Q: What does HSE06+D3(BJ) give for B1 F1 S1 (R3m)?
A: The theoretical band gap is 5.0 eV.

Q: What does DFT (r2SCAN) give for ordered Cd0.25Mg0.75S0.5Te0.5 (Pm) (ε_biax = -0.75% in the (001) plane)?
A: The lowest optical phonon at the zone centre (negative if imaginary) is 43.24 cm⁻¹, the mean electronic relative permittivity is 4.907 and the long-wavelength refractive index (mean over directions) is 2.215.

Task: estimate the HISS+SOC result for La1 Na1 S1 Se2 Sr1 (Cmcm).
Answer: theoretical smallest direct gap 3.181 eV

Q: What does DD-r2SCANH+SOC give for Cl5 Li1 Sn2 (P1)?
A: The theoretical band gap is 4.1 eV.

Q: What does PET-OMat-S (machine-learned potential) give for Ag1 Cu2 Pd3 (P-3m1)?
A: The formation energy is -0.1 eV/atom.

Task: estimate the MACE-MPA-0 (machine-learned potential) result for Au1 Ba2 P1 (R-3m).
Answer: lowest optical phonon at the zone centre (negative if imaginary) 47.36 cm⁻¹

Task: estimate the DFT (r2SCAN) result for ZnAl2Se4 (zinc aluminum selenide) (I-42m) (ε_biax = +1% in the (110) plane).
Answer: lowest optical phonon at the zone centre (negative if imaginary) 91.92 cm⁻¹

Q: What does DFT-PBEsol give for Cu2Al2Te2SeS (P1)?
A: The volume is 23 Å³/atom.